DFT results

- Ag2 Mg1 S4 Sb1 [I4̄2m]: vdW-DF3-opt1 DOS near EF (about ±0.2 eV) 0.382 states/eV per atom
- Cu1 Se3 Sr1 Y1 [P2₁/m]: DFT-PBEsol average volume per atom 24.4 Å3/atom
- K1 Rh1 Te2 [P3̄m1]: rev-vdW-DF2 elastic Debye temperature θD 224.2 K
- Ba2 Cd2 Cu2 S5 [C2/m], +2% axial strain in the [001] direction: DFT-r2SCAN average volume per atom 23.4 Å3/atom
- Sr2Zn3 [Immm]: BLYP (remark: doubtful: it includes the strain energy of another functional's geometry) formation energy per atom -0.30 eV atom⁻¹
- C1 Ge3 Si2 [P3m1], +0.5% equibiaxial strain in (101̄0): DFT-PBEsol lowest optical phonon frequency at Γ (imaginary shown as negative) 69.55 cm^-1
- Sc2ZrMg [Pmm2]: DFT-r2SCAN density 3.597 g/cm3, mean nearest-neighbor separation 3.131 Å, cell parameter a 3.233 Å, lattice parameter b 4.539 Å, lattice constant c 6.464 Å, mean distance d_avg of the 12 nearest atoms from the Mg site 3.242 Å
- Au7 Pt1 [Fm3̄m]: PET-OMAD-S (machine-learned potential) bulk modulus K 176 GPa